{"formula": "BiNbO4", "sg": "C2/c", "xc": "r2SCAN+D3(BJ)-ATM", "heat of formation [eV atom⁻¹]": -2.31}
{"formula": "Ga4IrZn", "sg": "I4/mcm", "case": "neutral zinc-on-gallium antisite, 24-atom host supercell, chemical potentials taken from the elemental phases", "xc": "TM", "remark": "doubtful: it includes the strain energy of another functional's geometry", "formation energy E_f [eV]": 0.48}
{"formula": "(11-20) RbScTe2 surface", "sg": "R-3m", "case": "10.6 Å thick", "xc": "DFT-HSE06", "E_vac − E_CBM [eV]": 2.70}
{"formula": "Co5IrNb2", "sg": "I4/mmm", "xc": "PET-OMat-S (machine-learned potential)", "compression modulus [GPa]": 222}
{"formula": "Ge2N2O", "sg": "Cmc2_1", "case": "rhenium atom occupying a germanium lattice site, 25% Re-doped", "xc": "DFT-HSE06", "ΔV/V (per-atom volumes) [%]": 2.037}
{"formula": "Y4Ni6TlInGe8", "sg": "I-42m", "xc": "DFT-HSE06", "computed energy band gap [eV]": 0.00}
{"formula": "InGaSe2", "sg": "P3m1", "case": "neutral Se vacancy (site 4 of 4), 32-atom cell", "xc": "DFT-HSE06", "computed widest gap in the density of states around EF [eV]": 0.971, "computed highest occupied to lowest unoccupied eigenvalue gap [eV]": 0.971}
{"formula": "CrIn2SbO8", "sg": "Cmmm", "case": "Cl substituting for O (next to 1 Cr), 1 in 16", "xc": "DFT-HSE06", "net spin magnetisation per cell [μB]": 3, "maximum spin magnetic moment on a single atom [μB]": 1.726}
{"formula": "Cl4Cs2F2Mn", "sg": "I4/mmm", "xc": "optPBE-vdW", "maximum spin magnetic moment on a single atom [μB]": 2.792}
{"formula": "Co5IrSc6", "sg": "Cmmm", "xc": "vdW-DF-cx", "density of electronic states g(E) within roughly 0.4 eV on either side of the Fermi level [states/eV per atom]": 0.554, "spin polarization near the Fermi level [%]": 4.78, "maximum spin magnetic moment on a single atom [μB]": 0.269}
{"formula": "BaBi2F12", "sg": "P-1", "case": "chlorine atom occupying a fluorine lattice site (site 4 of 6), substituted fraction x = 1/24", "xc": "DSH", "computed highest occupied to lowest unoccupied eigenvalue gap [eV]": 5.790}
{"formula": "SrCaGa2", "case": "(010) film, about 8 Å thick (on the ordered crystal's own axes), with Ba for the outermost Ca", "xc": "DFT-PBEsol", "mean nearest-neighbour (NN) spacing [angstrom]": 2.882, "thickness d from the bottommost to the topmost atom [angstrom]": 7.062, "substituent–host nearest-neighbor distance in the film [angstrom]": 3.285}
{"formula": "LaTaO4", "sg": "I41/a", "case": "(101) surface, 9.7 Å film", "xc": "vdW-DF-C09", "E_vac − E_CBM [eV]": 0.96}
{"formula": "ordered PbS0.5Se0.25Te0.25", "sg": "P4mm", "xc": "DFT-r2SCAN", "computed energy band gap [eV]": 0.63}
{"formula": "In3GaAl3N7", "sg": "Cm", "xc": "DFT-HSE06", "mean bond length at the In site for 4-fold coordination [angstrom]": 2.130}
{"formula": "ordered Sc0.25Ga0.25Al0.5N", "sg": "Cmmm", "case": "neutral aluminum-on-gallium antisite, 32-atom host supercell, chemical potentials taken from the elemental phases", "xc": "DFT-HSE06", "remark": "doubtful: it includes the strain energy of another functional's geometry", "formation energy E_f [eV]": -2.61}